formula; space group; case; theory; remark; result; measured
ordered KMgSb0.5As0.5; Imma; -; LDA (VWN); doubtful: it includes the strain energy of another functional's geometry; enthalpy of mixing ΔH_mix from the P4/nmm end members KMgAs and KMgSb 9.864 meV per atom; -
HfGeO4; Cmmm; neutral Li interstitial, 24-atom cell, chemical potentials of the pure elements; GGA-PBE; -; formation enthalpy -0.5 eV; -
Bi2Te3; R-3m; freestanding sheet, number of layers: 3; vdW-DF-cx; -; electron affinity (EA) 4.4 eV; Bi2Te3 (R-3m): electron affinity = 5.2 eV
Ag2S; P43212; (100) slab, 4.5 Å thick layer; DFT-LDA; -; electron affinity (EA) 4.8 eV; Ag2S (P21/c): electron affinity = 3.66 eV